Computed values

A substitutional silicon impurity at the aluminum site neighboring an aluminum-site vacancy (SiAl–VAl) in aluminum nitride (net spin 1 μB at charge -1 and 0 μB at charge -2, in a metastable form at charge -1) was studied in HISS + one-dimensional multiphonon theory with HSE06 coupling (remark: from an extrapolated curve; other routes probably dominate; such values missed their lab check badly, and real capture can be far faster), where its direct multiphonon capture cross-section at 300 K (hole capture at charge -2) equals 6.4e-22 cm².